| compound | symmetry | theory | result |
|---|---|---|---|
| La3BeAlS7 | P63, #173 | r²SCAN | average Bader volume per La atom 21.1 Å3; average Bader volume per Be atom 2.0 Å3; average Bader volume per Al atom 4.6 Å3; average Bader volume per S atom 28.5 Å3 |
| Hf2N2Se | P63/mmc, #194 | r²SCAN | stiffness coefficient c11 282 GPa; stiffness coefficient c12 149 GPa; stiffness coefficient c13 97.3 GPa; stiffness coefficient c33 277 GPa; stiffness coefficient c44 80.6 GPa |
| CaIrGa4 | Cmcm, #63 | r²SCAN | density of electronic states at ε_F 0.36 per eV per atom |
| SrBi2Te4 | Cmcm | r2SCAN+rVV10 shifted to the HSE06 gap | n_a(589 nm) 5.70; refractive index n along [010] at λ = 589 nm 5.69; c-axis refractive index at 589 nm 5.59 |
| Nb3WRe | Cmcm | r²SCAN | main component V_zz of the EFG tensor at W -2.24 ×10²¹ V/m²; tungsten electric field gradient (EFG) asymmetry parameter 0.04; main component V_zz of the EFG tensor at Re 0.20 ×10²¹ V/m²; rhenium electric field gradient (EFG) asymmetry parameter 0.21; magnitude of the Re quadrupole coupling constant 9.16 MHz; maximum rhenium nuclear quadrupole resonance (NQR) frequency 2.73 MHz |
| BaLaAuSeS2 | Cmcm, #63 | r2SCAN+rVV10 | average Bader volume per Ba atom 26.9 Å3; average Bader volume per La atom 20.7 Å3; average Bader volume per Au atom 23.2 Å3; average Bader volume per Se atom 29.5 Å3; average Bader volume per S atom 30.5 Å3 |
| Na2Ag2US4 | C2/m | r2SCAN shifted to the HSE06 gap | n(589 nm) nearly ⊥ ab 2.24; refractive index n at 6° from [100] (λ = 589 nm) 2.48; refractive index n along [010] at λ = 589 nm 2.50 |
| nickel niobate | P-1, #2 | r2SCAN+U | opposite-spin valence band edge below the VBM 0.17 eV; conduction band edge splitting ΔE_c between spin channels 0.16 eV |
| Ag2Au5Zn2In | P4/mbm, #127 | r²SCAN | worst-axis ρ_0λ 14.5 ×10⁻¹⁶ Ω m² |
| Ca3Ce2ZrP6 | C2/m, #12 | r²SCAN | ΔE_f -1.50 eV per atom |
| RbCu2BrCl2 | P21/m | r2SCAN+rVV10 | number of electrons in occupied 3p states per Cl atom 5.7; occupied Cl 3p band center relative to the valence band maximum -3.61 eV |
| YCoGe | P4/nmm, #129 | r²SCAN | maximum integrated spin magnetization within an atomic sphere 1.40 μ_B |
| HfZrZn2Ga2 | P-3m1, #164 | r²SCAN | bandgap calculated with spin–orbit coupling (SOC) 0.00 eV |
| AsP3 | Cm | r2SCAN+rVV10 shifted to the HSE06 gap | n(589 nm) for E ⊥ bc 2.99; c-axis refractive index at 589 nm 3.71; refractive index n along [010] at λ = 589 nm 3.72 |
| C10H4N2S4 | P21/c, #14 | r2SCAN+rVV10 | hole effective mass along a 8.6 m_e |
| K2CaI2Br2 | Immm, #71 | r2SCAN+rVV10 shifted to the HSE06 gap | n_a(589 nm) 1.81; refractive index n along [010] at λ = 589 nm 1.82; c-axis refractive index at 589 nm 1.87 |